Relaxed structures from a DFT study of interstitial H in amorphous In-Si oxide (In:Si = 14:1)

They can include metastable forms and reference structures, such as a clean host or a free molecule. Learned potentials proposed many of the starting structures, and made any amorphous part.

A periodic cell (HIn56O92Si4, charge +1), relaxed in r2SCAN:
153
Lattice="12.5592 0 0 0 12.5592 0 0 0 12.5592" pbc="T T T"
O 4.834 0.999 0.086
O 6.259 4.451 0.182
In 11.299 6.51 0.327
O 7.63 1.988 0.401
In 8.501 4.175 0.402
In 9.03 0.254 0.495
O 7.457 9.262 0.492
In 5.311 8.919 0.586
O 10.153 8.234 0.698
H 2.677 2.486 1.025
O 6.087 6.967 0.968
O 3.268 8.47 0.971
In 8.232 7.345 1.192
In 1.284 4.195 1.348
O 9.438 10.892 1.389
O 12.395 2.431 1.527
O 9.603 5.7 1.492
O 0.106 11.461 1.487
O 6.869 12.224 1.482
O 2.645 1.716 1.636
O 3.079 5.542 1.601
In 1.894 9.888 1.617
In 11.225 9.895 1.622
In 4.725 12.065 1.777
O 0.116 5.99 1.889
In 5.471 5.231 2.001
O 2.701 11.699 2.193
O 8.914 3.371 2.408
O 0.269 8.648 2.365
In 7.579 10.309 2.406
In 0.87 0.602 2.481
O 5.414 9.983 2.507
O 9.318 0.859 2.558
In 7.295 1.837 2.557
O 5.438 3.258 2.817
In 10.783 2.426 2.943
Si 12.52 7.154 3.011
O 8.148 8.271 3.176
O 1.921 3.934 3.394
In 3.562 2.351 3.503
O 7.198 5.282 3.456
O 4.929 6.627 3.503
O 4.702 0.476 3.621
In 9.385 5.109 3.634
O 11.017 7.173 3.555
In 2.991 5.834 3.797
O 2.717 9.511 3.862
O 11.783 0.826 3.955
In 4.638 8.726 4.022
O 10.898 10.35 3.991
O 11.256 4.126 4.071
O 1.034 6.741 4.192
In 9.736 12.204 4.182
O 2.036 0.976 4.284
O 7.952 11.145 4.263
In 2.982 11.609 4.34
In 9.753 8.416 4.604
O 0.837 11.211 4.622
O 7.139 1.773 4.67
In 6.946 6.893 4.768
In 6.393 3.803 4.988
In 0.533 4.483 5.034
Si 12.085 10.45 5.133
O 9.022 6.546 5.296
O 4.477 2.761 5.36
O 3.498 7.431 5.362
O 6.201 8.714 5.398
O 8.573 3.981 5.491
In 1.759 8.442 5.478
In 5.536 0.705 5.634
O 12.357 8.969 5.745
In 0.477 0.71 5.776
O 2.606 4.88 5.798
O 4.427 11.373 5.814
O 9.799 0.682 5.936
In 7.283 10.351 6.133
O 0.948 2.744 6.179
O 5.982 5.577 6.263
O 9.251 9.479 6.265
In 8.5 2.135 6.531
O 11.691 11.351 6.464
O 12.031 5.181 6.845
In 3.051 3.005 6.932
In 9.744 5.187 6.853
In 3.949 6.09 6.887
O 6.938 12.276 6.945
O 6.633 2.891 7.253
O 2.347 9.64 7.338
O 1.733 12.252 7.332
O 4.238 1.158 7.471
O 10.192 3.192 7.637
O 1.723 7.231 7.585
In 10.445 0.121 7.836
In 3.737 11.655 7.782
O 12.181 1.156 7.923
In 12.312 3.271 7.917
In 0.467 10.512 7.935
O 10.194 6.971 8.055
In 12.324 6.805 8.21
O 4.15 7.727 8.209
O 4.192 4.468 8.27
In 6.462 4.784 8.299
In 9.683 9.084 8.269
O 7.307 9.757 8.256
Si 2.662 8.355 8.352
O 8.765 1.175 8.651
O 8.561 4.911 8.663
O 1.845 2.846 8.781
O 12.038 8.84 8.846
O 9.722 11.084 8.825
In 5.613 1.887 8.86
In 7.734 11.803 8.99
O 4.505 10.327 9.137
In 1.259 0.733 9.221
In 5.834 8.633 9.178
O 6.601 6.592 9.406
In 9.103 3.038 9.589
O 0.807 5.519 9.716
O 0.266 11.434 9.751
O 6.143 0.198 9.914
O 2.223 8.759 9.857
O 6.916 3.23 10.011
O 11.751 3.497 9.963
In 8.939 6.515 9.956
In 2.901 4.239 10.133
O 3.024 12.483 10.11
O 9.034 8.556 10.194
O 4.304 2.611 10.431
Si 12.149 4.944 10.625
O 10.961 6.067 10.717
In 0.285 9.023 10.846
In 3.312 10.476 10.838
O 3.808 5.83 11.142
O 5.247 8.321 11.14
O 8.227 11.624 11.345
O 0.844 1.171 11.367
In 5.931 6.279 11.444
O 9.729 3.266 11.57
In 2.989 1.417 11.655
In 5.927 2.663 11.829
O 8.122 6.102 11.834
In 9.194 9.773 11.85
O 11.337 10.083 11.905
In 12.482 11.857 11.864
In 6.263 12.079 11.855
In 11.707 2.437 11.984
O 1.591 10.354 12.042
O 10.822 0.585 12.127
O 0.602 7.376 12.076
O 2.346 3.422 12.173
O 12.375 4.566 12.216
O 4.681 10.862 12.425
In 2.598 6.831 12.493

A periodic cell (HIn56O92Si4, charge +1), relaxed in HSE06:
153
Lattice="12.5592 0 0 0 12.5592 0 0 0 12.5592" pbc="T T T"
O 4.845 0.989 0.075
O 6.273 4.444 0.195
In 11.294 6.515 0.33
O 7.63 1.982 0.436
In 8.514 4.182 0.394
In 9.026 0.238 0.521
O 7.472 9.25 0.491
In 5.322 8.916 0.568
O 10.16 8.236 0.688
O 3.272 8.484 0.928
H 2.633 2.47 1.024
O 6.091 6.963 0.971
In 8.237 7.351 1.186
In 1.276 4.204 1.35
O 9.451 10.885 1.412
O 12.391 2.439 1.532
O 9.583 5.709 1.498
O 0.123 11.47 1.482
O 6.875 12.19 1.463
O 2.631 1.709 1.642
O 3.021 5.557 1.593
In 1.907 9.894 1.587
In 11.238 9.902 1.603
In 4.749 12.053 1.768
O 0.094 6.002 1.883
In 5.504 5.23 2.016
O 2.731 11.679 2.175
O 0.282 8.662 2.333
O 8.935 3.378 2.406
In 7.585 10.293 2.403
In 0.864 0.61 2.479
O 5.426 9.954 2.491
O 9.314 0.866 2.582
In 7.318 1.876 2.574
O 5.432 3.267 2.824
In 10.795 2.424 2.95
Si 12.528 7.175 2.998
O 8.157 8.259 3.17
O 1.918 3.931 3.394
In 3.57 2.339 3.495
O 7.189 5.271 3.493
O 4.9 6.599 3.492
O 4.709 0.473 3.604
In 9.379 5.097 3.641
O 11.034 7.216 3.55
In 2.971 5.824 3.788
O 2.739 9.512 3.863
O 11.796 0.837 3.964
In 4.641 8.692 3.992
O 10.908 10.367 4.016
O 11.256 4.124 4.07
O 1.046 6.76 4.168
In 9.734 12.198 4.188
O 2.04 0.967 4.264
O 7.984 11.099 4.263
In 2.986 11.607 4.311
In 9.751 8.42 4.59
O 7.124 1.789 4.675
O 0.85 11.223 4.654
In 6.963 6.881 4.791
In 6.379 3.8 5.017
In 0.535 4.46 5.038
Si 12.096 10.457 5.149
O 9.038 6.536 5.282
O 4.467 2.747 5.362
O 3.495 7.426 5.354
O 6.203 8.702 5.362
O 8.57 3.988 5.51
In 1.774 8.455 5.463
In 5.529 0.703 5.629
O 12.381 8.975 5.738
In 0.506 0.71 5.775
O 2.605 4.879 5.796
O 4.389 11.417 5.81
O 9.774 0.678 5.935
In 7.295 10.318 6.128
O 0.961 2.738 6.194
O 5.972 5.576 6.268
O 9.233 9.417 6.279
In 8.509 2.153 6.536
O 11.7 11.342 6.486
O 12.036 5.166 6.841
In 3.059 3.014 6.943
In 9.748 5.191 6.865
In 3.935 6.097 6.883
O 6.919 12.236 6.915
O 6.639 2.897 7.272
O 2.329 9.646 7.325
O 1.732 12.269 7.36
O 4.254 1.17 7.491
O 1.725 7.24 7.587
O 10.188 3.208 7.652
In 10.446 0.132 7.824
In 3.731 11.673 7.772
O 12.176 1.166 7.92
In 12.31 3.275 7.925
In 0.475 10.523 7.951
O 10.218 6.958 8.067
In 12.336 6.804 8.196
O 4.139 7.739 8.196
O 4.188 4.479 8.266
In 6.457 4.788 8.302
Si 2.654 8.373 8.344
In 9.713 9.078 8.273
O 7.271 9.753 8.257
O 8.766 1.18 8.631
O 8.551 4.922 8.67
O 1.852 2.86 8.793
O 12.046 8.845 8.848
O 9.693 11.089 8.77
In 5.622 1.885 8.879
In 7.721 11.8 8.943
O 4.463 10.333 9.128
In 1.247 0.749 9.232
In 5.809 8.634 9.176
O 6.58 6.581 9.409
In 9.085 3.039 9.586
O 0.748 5.539 9.703
O 0.246 11.462 9.746
O 2.214 8.785 9.844
O 6.171 0.192 9.91
O 6.919 3.216 10.025
O 11.747 3.491 9.969
In 8.931 6.518 9.963
In 2.926 4.225 10.149
O 3.005 12.507 10.133
O 9.06 8.555 10.185
O 4.325 2.615 10.448
Si 12.122 4.941 10.632
O 10.917 6.038 10.768
In 0.286 9.021 10.848
In 3.296 10.509 10.832
O 5.285 8.308 11.137
O 3.8 5.824 11.155
O 0.835 1.175 11.371
In 5.93 6.276 11.449
O 8.242 11.618 11.368
O 9.715 3.253 11.562
In 2.995 1.425 11.661
In 5.942 2.657 11.849
O 8.11 6.103 11.831
In 9.196 9.768 11.847
In 6.277 12.068 11.846
O 11.339 10.09 11.9
In 12.471 11.866 11.858
In 11.702 2.436 11.987
O 1.581 10.361 12.025
O 0.6 7.372 12.06
O 10.823 0.592 12.179
O 2.351 3.406 12.184
O 12.38 4.555 12.214
O 4.696 10.855 12.398
In 2.587 6.832 12.495

A periodic cell (HIn56O92Si4, charge -1), relaxed in r2SCAN:
153
Lattice="12.5592 0 0 0 12.5592 0 0 0 12.5592" pbc="T T T"
O 4.873 0.992 0.137
O 6.317 4.532 0.092
In 11.471 6.46 0.214
O 7.677 2.042 0.427
In 8.572 4.284 0.389
O 7.446 9.342 0.41
In 9.006 0.278 0.523
In 5.272 8.946 0.554
O 10.211 8.141 0.677
H 10.293 5.238 0.773
O 6.004 7.032 0.907
O 3.244 8.44 0.969
In 8.215 7.486 1.116
In 1.496 3.933 1.307
O 9.466 10.882 1.354
O 6.913 12.202 1.417
O 12.338 2.437 1.517
O 0.109 11.427 1.515
O 2.458 1.839 1.552
O 3.059 5.468 1.578
In 11.22 9.837 1.62
In 1.879 9.861 1.597
In 4.767 12.041 1.75
O 0.226 5.958 1.837
O 8.192 5.674 1.984
In 5.891 5.237 2.079
O 2.73 11.671 2.15
In 0.915 0.619 2.436
O 9.029 3.353 2.422
O 0.265 8.608 2.374
In 7.595 10.351 2.387
O 5.46 3.128 2.488
O 5.423 9.989 2.49
O 9.297 0.854 2.595
In 7.313 1.936 2.59
In 10.83 2.426 2.991
Si 12.521 7.076 2.965
O 8.197 8.421 3.126
In 3.612 2.311 3.321
O 1.973 3.899 3.436
O 4.995 6.637 3.45
O 10.995 7.082 3.47
O 4.729 0.444 3.581
In 3.042 5.782 3.711
In 9.183 4.985 3.762
O 2.722 9.466 3.839
O 11.821 0.789 3.938
O 6.915 4.983 3.956
In 4.651 8.687 3.967
O 10.902 10.34 3.983
O 11.209 4.136 4.147
O 1.023 6.673 4.179
In 9.749 12.181 4.18
O 2.083 0.927 4.284
O 7.901 11.225 4.258
In 2.984 11.565 4.284
In 9.751 8.339 4.541
O 7.142 1.774 4.73
O 0.852 11.161 4.676
In 0.533 4.491 5.015
In 6.84 6.799 4.97
Si 12.082 10.388 5.135
O 4.427 2.694 5.275
O 8.948 6.52 5.295
O 3.499 7.343 5.315
In 6.295 3.693 5.384
In 1.75 8.367 5.429
O 6.178 8.694 5.395
In 5.563 0.614 5.57
O 8.624 3.916 5.635
O 12.336 8.879 5.665
O 4.457 11.301 5.735
In 0.508 0.654 5.752
O 2.589 4.83 5.838
O 9.856 0.639 5.948
O 0.902 2.702 6.116
In 7.312 10.315 6.089
O 9.261 9.439 6.203
O 5.931 5.606 6.513
O 11.692 11.257 6.489
In 8.517 2.044 6.581
In 3.014 2.926 6.856
In 9.783 5.138 6.899
O 12.036 5.148 6.896
In 3.861 6.052 6.947
O 6.964 12.234 6.915
O 2.347 9.609 7.242
O 4.284 1.109 7.415
O 6.639 2.859 7.353
O 1.778 12.23 7.367
O 1.706 7.218 7.593
O 10.214 3.122 7.703
In 3.768 11.611 7.682
In 10.491 0.092 7.86
O 12.243 1.073 7.922
In 12.339 3.195 7.887
In 0.513 10.515 7.945
O 10.17 6.98 7.982
O 4.133 7.734 8.19
In 9.716 9.073 8.209
O 7.313 9.727 8.222
O 4.2 4.393 8.283
In 12.305 6.757 8.299
Si 2.647 8.37 8.313
In 6.449 4.768 8.47
O 8.774 1.121 8.645
O 1.889 2.757 8.696
O 8.573 4.895 8.699
O 12.046 8.835 8.812
O 9.726 11.055 8.808
In 5.516 1.862 8.934
In 7.734 11.774 8.963
O 4.47 10.345 9.096
In 5.819 8.642 9.15
In 1.331 0.734 9.299
O 6.632 6.63 9.441
In 9.084 2.998 9.595
O 0.998 5.389 9.637
O 2.203 8.852 9.787
O 0.31 11.405 9.78
O 6.114 0.126 9.859
O 11.854 3.397 9.933
In 9.024 6.522 9.94
O 6.915 3.18 10.04
In 2.939 4.238 10.08
O 9.138 8.568 10.164
O 3.041 0.024 10.305
O 11.185 6.046 10.387
O 4.324 2.599 10.514
Si 12.309 4.848 10.528
In 0.299 9.075 10.816
In 3.302 10.551 10.824
O 3.839 5.881 11.083
O 5.232 8.4 11.095
O 8.238 11.657 11.297
O 0.801 1.179 11.418
O 9.737 3.292 11.525
In 5.925 6.334 11.451
O 8.224 6.195 11.81
In 9.213 9.82 11.802
In 6.264 12.091 11.82
In 2.929 1.531 11.931
In 5.919 2.696 11.931
O 11.344 10.083 11.907
In 12.471 11.875 11.907
In 11.677 2.46 11.994
O 2.297 3.528 11.958
O 0.659 7.394 11.987
O 1.59 10.359 12.045
O 10.789 0.588 12.132
O 12.474 4.548 12.117
O 4.682 10.877 12.407
In 2.617 6.743 12.523

A periodic cell (HIn56O92Si4, charge -1), relaxed in HSE06:
153
Lattice="12.5592 0 0 0 12.5592 0 0 0 12.5592" pbc="T T T"
O 4.888 0.988 0.129
O 6.33 4.52 0.108
In 11.476 6.469 0.203
In 8.588 4.292 0.382
O 7.468 9.321 0.4
In 8.994 0.268 0.544
O 7.676 2.04 0.467
In 5.287 8.941 0.536
H 10.288 5.241 0.738
O 10.222 8.14 0.664
O 6.021 7.031 0.909
O 3.251 8.451 0.936
In 8.236 7.478 1.112
In 1.49 3.914 1.293
O 9.478 10.882 1.366
O 6.915 12.151 1.379
O 12.34 2.44 1.518
O 2.932 5.491 1.543
O 0.123 11.436 1.509
O 2.463 1.835 1.555
In 11.228 9.843 1.599
In 1.891 9.863 1.576
In 4.791 12.03 1.74
O 0.162 5.98 1.843
O 8.201 5.668 1.993
In 5.953 5.249 2.1
O 2.759 11.652 2.136
In 0.916 0.623 2.434
O 9.054 3.37 2.446
O 0.267 8.629 2.36
In 7.604 10.335 2.374
O 5.483 3.16 2.543
O 5.435 9.959 2.472
O 9.286 0.867 2.613
In 7.343 1.994 2.617
In 10.847 2.435 2.999
Si 12.51 7.102 2.966
O 8.237 8.431 3.094
In 3.621 2.303 3.322
O 1.986 3.895 3.436
O 4.933 6.585 3.412
O 11.002 7.128 3.504
O 4.744 0.446 3.562
In 3.002 5.779 3.668
In 9.193 4.995 3.784
O 2.75 9.462 3.841
O 11.832 0.805 3.939
In 4.655 8.63 3.918
O 6.923 5.02 4.001
O 10.909 10.361 4.003
O 11.225 4.139 4.154
O 1.028 6.688 4.16
In 9.742 12.181 4.177
O 2.091 0.917 4.26
O 7.926 11.184 4.253
In 2.995 11.559 4.257
In 9.736 8.362 4.537
O 7.131 1.797 4.746
O 0.867 11.179 4.683
In 0.542 4.474 5.029
In 6.86 6.788 5.059
Si 12.099 10.402 5.136
O 4.416 2.685 5.286
O 8.957 6.531 5.304
O 3.495 7.324 5.306
O 6.184 8.682 5.343
In 6.27 3.696 5.386
In 1.771 8.374 5.417
In 5.554 0.622 5.569
O 8.641 3.938 5.65
In 0.535 0.65 5.743
O 12.373 8.901 5.661
O 4.426 11.344 5.733
O 9.824 0.645 5.935
O 2.565 4.817 5.86
O 0.901 2.685 6.128
In 7.31 10.295 6.083
O 9.237 9.402 6.222
O 5.905 5.598 6.532
O 11.707 11.263 6.492
In 8.522 2.075 6.579
In 3.013 2.933 6.876
In 9.796 5.14 6.923
O 12.04 5.13 6.918
In 3.828 6.052 6.949
O 6.935 12.2 6.892
O 2.329 9.607 7.239
O 4.293 1.117 7.434
O 6.636 2.876 7.354
O 1.776 12.237 7.387
O 1.707 7.217 7.609
O 10.21 3.128 7.721
In 3.763 11.622 7.674
In 10.476 0.101 7.831
O 12.229 1.065 7.935
In 12.336 3.179 7.896
In 0.515 10.52 7.946
O 10.191 6.972 7.995
O 4.124 7.744 8.177
In 9.743 9.066 8.213
O 7.267 9.726 8.221
O 4.183 4.403 8.288
In 12.318 6.744 8.313
Si 2.641 8.38 8.314
In 6.442 4.768 8.478
O 8.764 1.125 8.619
O 1.885 2.747 8.701
O 8.567 4.904 8.707
O 12.054 8.832 8.81
O 9.7 11.059 8.751
In 5.522 1.863 8.944
In 7.721 11.77 8.925
O 4.433 10.355 9.096
In 5.794 8.639 9.156
In 1.316 0.735 9.31
O 6.609 6.613 9.452
In 9.069 2.995 9.589
O 0.993 5.382 9.65
O 2.202 8.862 9.787
O 0.321 11.393 9.784
O 6.137 0.131 9.857
O 11.858 3.39 9.94
In 9.026 6.523 9.948
O 6.918 3.172 10.039
In 2.945 4.229 10.092
O 9.152 8.566 10.154
O 3.021 0.046 10.332
O 11.182 6.03 10.392
O 4.347 2.608 10.525
Si 12.307 4.838 10.536
In 0.3 9.093 10.808
In 3.281 10.581 10.823
O 3.837 5.868 11.101
O 5.259 8.378 11.095
O 8.245 11.65 11.3
O 0.781 1.17 11.419
O 9.721 3.269 11.518
In 5.923 6.324 11.463
O 8.223 6.189 11.807
In 9.21 9.818 11.794
In 6.272 12.075 11.805
In 2.938 1.53 11.932
In 5.941 2.689 11.936
O 2.284 3.497 11.943
O 11.339 10.092 11.9
In 12.457 11.881 11.91
In 11.667 2.453 11.992
O 0.652 7.406 11.963
O 1.583 10.364 12.04
O 12.467 4.539 12.122
O 10.783 0.591 12.178
O 4.691 10.868 12.382
In 2.601 6.764 12.496

A periodic cell (HIn56O92Si4, charge -1), relaxed in r2SCAN:
153
Lattice="12.5592 0 0 0 12.5592 0 0 0 12.5592" pbc="T T T"
O 6.375 4.439 0.146
O 4.972 1.04 0.205
O 11.037 0.546 0.314
O 7.685 1.871 0.346
In 8.738 4.062 0.29
In 11.34 6.439 0.364
In 5.403 8.903 0.531
O 7.597 9.267 0.499
O 10.214 8.226 0.609
In 9.064 0.136 0.669
O 6.177 6.963 0.928
O 3.331 8.459 0.947
In 8.311 7.329 1.141
In 1.359 4.024 1.377
O 2.455 1.96 1.454
O 12.332 2.606 1.482
O 3.084 5.398 1.534
O 9.636 5.708 1.512
O 6.937 12.069 1.484
In 11.274 9.843 1.569
In 1.923 9.865 1.569
O 0.263 11.331 1.556
In 4.808 11.929 1.811
O 0.157 5.891 1.891
In 5.588 5.232 1.972
O 9.588 10.928 1.951
O 2.803 11.661 2.201
In 0.832 0.753 2.261
O 0.283 8.566 2.31
O 8.786 3.401 2.376
In 7.097 1.769 2.545
O 5.427 9.887 2.491
In 7.598 10.218 2.48
O 9.108 0.933 2.645
In 10.664 2.431 2.785
O 5.432 3.33 2.814
Si 12.549 7.083 2.979
O 8.179 8.219 3.191
O 5.08 0.735 3.326
In 3.556 2.296 3.316
O 1.953 3.914 3.445
O 4.87 6.656 3.386
O 7.171 5.3 3.49
O 11.052 7.106 3.538
O 11.75 0.784 3.59
In 9.35 5.071 3.615
In 3.028 5.742 3.774
O 2.51 9.498 3.88
In 4.497 8.722 3.963
In 9.761 12.06 3.979
O 1.954 0.988 4.122
O 11.203 4.036 4.076
O 1.059 6.667 4.165
O 10.905 10.268 4.306
O 7.872 11.162 4.329
In 2.52 11.574 4.365
In 9.813 8.346 4.612
O 7.195 1.73 4.743
In 6.939 6.926 4.735
In 6.428 3.762 5.038
In 0.495 4.466 4.98
O 4.432 2.687 5.254
O 9.023 6.504 5.276
O 3.476 7.384 5.317
O 6.069 8.691 5.333
O 0.566 11.36 5.302
O 8.597 3.949 5.439
In 5.471 0.719 5.476
In 1.702 8.327 5.508
O 4.203 11.503 5.518
In 12.386 0.889 5.634
Si 11.898 10.315 5.603
O 10.22 0.603 5.697
O 2.601 4.845 5.832
O 12.31 8.756 5.832
O 0.854 2.692 6.084
In 7.228 10.236 6.09
O 5.986 5.598 6.219
In 8.758 1.995 6.275
O 9.108 9.284 6.284
In 2.991 2.925 6.8
In 9.819 5.165 6.782
O 12.078 5.189 6.804
In 3.967 6.074 6.866
O 6.394 12.021 6.953
O 11.391 10.805 7.072
O 6.679 2.917 7.209
O 2.4 9.581 7.217
O 10.246 3.124 7.424
O 4.2 1.197 7.473
O 1.789 7.192 7.608
In 4.002 11.595 7.605
O 1.992 12.099 7.85
O 12.238 1.1 7.855
In 12.313 3.254 7.894
O 10.286 6.998 7.994
O 8.683 1.014 8.182
O 4.264 4.438 8.204
In 6.559 4.783 8.214
In 12.373 6.826 8.182
O 4.19 7.723 8.205
In 9.887 9.194 8.21
O 7.243 9.753 8.193
In 0.637 10.577 8.182
Si 2.709 8.379 8.308
O 8.673 4.873 8.598
O 1.838 2.924 8.707
In 10.661 0.15 8.833
In 5.586 1.949 8.819
In 7.605 11.805 8.77
O 12.133 8.853 8.98
O 9.53 11.041 9.126
In 5.88 8.606 9.173
O 4.561 10.376 9.158
In 1.37 0.865 9.336
In 9.079 2.875 9.304
O 6.66 6.549 9.344
O 0.887 5.596 9.725
O 11.501 3.841 9.759
O 2.235 8.902 9.772
O 12.487 11.761 9.799
O 6.24 0.286 9.934
O 7.001 3.208 9.938
In 3.019 4.33 9.947
In 9.045 6.494 9.872
O 9.012 8.527 10.036
O 10.231 1.551 10.376
O 4.335 2.657 10.507
O 2.916 0.056 10.571
Si 12.151 5.079 10.566
O 11.072 6.313 10.719
In 3.352 10.592 10.833
In 0.303 8.922 10.957
O 3.909 5.809 11.132
O 5.38 8.261 11.122
O 0.704 1.418 11.386
In 6.054 6.218 11.406
H 1.331 3.145 11.542
O 8.349 11.623 11.548
In 9.227 9.73 11.648
In 6.06 2.649 11.781
O 2.145 3.601 11.828
O 8.237 6.101 11.765
In 11.366 2.425 11.94
O 11.34 10.15 11.912
In 12.53 11.943 11.93
In 6.367 12.15 11.886
In 3.061 1.551 11.995
O 1.576 10.358 11.973
O 12.299 4.547 12.112
O 0.704 7.332 12.166
O 4.787 10.846 12.383
In 2.686 6.753 12.52

A periodic cell (HIn56O92Si4, charge -1), relaxed in HSE06:
153
Lattice="12.5592 0 0 0 12.5592 0 0 0 12.5592" pbc="T T T"
O 5.029 1.016 0.187
O 6.408 4.445 0.153
O 10.983 0.559 0.305
In 8.82 4.065 0.297
O 7.683 1.851 0.411
In 11.341 6.452 0.366
In 5.404 8.896 0.518
O 7.609 9.243 0.498
O 10.226 8.234 0.609
In 9.037 0.116 0.707
O 6.187 6.961 0.945
O 3.326 8.465 0.905
In 8.322 7.328 1.136
In 1.314 4.02 1.336
O 2.463 1.953 1.433
O 12.321 2.594 1.487
O 2.95 5.394 1.484
O 9.625 5.724 1.541
In 1.937 9.882 1.526
O 0.285 11.375 1.535
O 6.954 11.99 1.453
In 11.295 9.863 1.551
In 4.857 11.91 1.808
O 0.119 5.933 1.899
In 5.666 5.222 1.996
O 9.606 10.914 1.974
O 2.867 11.616 2.186
In 0.822 0.788 2.261
O 0.301 8.608 2.298
O 8.798 3.41 2.403
O 5.443 9.846 2.477
In 7.611 10.181 2.477
In 7.108 1.823 2.572
O 9.093 0.931 2.677
In 10.663 2.426 2.789
O 5.417 3.325 2.774
Si 12.552 7.126 2.977
O 8.191 8.198 3.198
O 5.133 0.739 3.302
In 3.571 2.287 3.29
O 4.79 6.598 3.325
O 1.926 3.895 3.426
O 11.067 7.178 3.545
O 11.757 0.808 3.604
In 9.349 5.062 3.636
O 7.149 5.285 3.57
In 2.973 5.715 3.722
In 4.503 8.648 3.909
O 2.552 9.494 3.888
In 9.748 12.049 3.987
O 1.998 0.977 4.056
O 11.199 4.033 4.078
O 1.066 6.689 4.148
O 10.905 10.287 4.333
O 7.896 11.102 4.328
In 2.529 11.566 4.327
In 9.813 8.369 4.613
O 7.187 1.768 4.771
In 6.991 6.917 4.8
In 0.495 4.431 4.983
In 6.422 3.77 5.119
O 4.432 2.677 5.245
O 9.058 6.499 5.277
O 3.484 7.358 5.301
O 6.07 8.67 5.285
O 0.578 11.396 5.292
In 5.468 0.723 5.462
O 8.603 3.963 5.482
In 1.735 8.331 5.495
O 4.158 11.577 5.536
Si 11.933 10.327 5.593
O 10.208 0.611 5.683
In 12.35 0.885 5.652
O 2.591 4.823 5.823
O 12.358 8.779 5.802
O 0.847 2.66 6.086
In 7.22 10.198 6.083
O 5.978 5.617 6.249
In 8.783 2.011 6.266
O 9.088 9.236 6.308
In 2.998 2.922 6.803
In 9.835 5.174 6.809
O 12.094 5.165 6.815
In 3.936 6.072 6.859
O 6.41 12.005 6.891
O 11.42 10.792 7.062
O 6.647 2.966 7.247
O 2.385 9.596 7.208
O 4.222 1.21 7.495
O 10.252 3.143 7.451
O 1.787 7.209 7.602
In 3.972 11.621 7.605
O 12.211 1.099 7.867
In 12.321 3.249 7.911
O 1.985 12.098 7.934
O 10.323 6.987 8.003
O 8.651 1.038 8.145
O 4.24 4.463 8.211
In 6.543 4.811 8.243
In 12.396 6.808 8.195
O 4.173 7.738 8.189
In 9.935 9.195 8.203
O 7.17 9.753 8.185
In 0.63 10.582 8.199
Si 2.697 8.402 8.3
O 8.666 4.897 8.612
O 1.851 2.911 8.694
In 7.584 11.809 8.698
In 5.6 1.953 8.845
In 10.634 0.167 8.855
O 12.14 8.852 8.982
O 9.496 11.061 9.026
In 5.836 8.609 9.179
O 4.518 10.402 9.157
In 9.043 2.879 9.277
In 1.324 0.882 9.371
O 6.64 6.552 9.366
O 0.877 5.615 9.728
O 11.572 3.795 9.811
O 2.225 8.93 9.758
O 12.445 11.754 9.805
O 6.265 0.268 9.918
In 9.055 6.506 9.889
O 7.017 3.199 9.955
In 3.037 4.301 9.965
O 9.076 8.54 10.024
O 10.16 1.556 10.352
O 4.395 2.67 10.532
O 2.857 0.1 10.633
Si 12.177 5.068 10.596
O 11.053 6.26 10.743
In 3.33 10.644 10.83
In 0.301 8.955 10.953
O 3.899 5.795 11.149
O 5.407 8.245 11.127
O 0.58 1.437 11.347
In 6.06 6.215 11.426
H 1.323 2.972 11.498
O 8.375 11.597 11.568
In 9.23 9.707 11.665
In 6.122 2.648 11.808
O 2.114 3.494 11.761
O 8.239 6.135 11.769
In 11.277 2.441 11.92
O 11.337 10.164 11.921
In 12.489 11.978 11.931
In 6.393 12.112 11.862
In 3.143 1.568 12.021
O 1.564 10.382 11.956
O 0.692 7.367 12.146
O 12.353 4.589 12.151
O 4.799 10.837 12.352
In 2.657 6.761 12.5
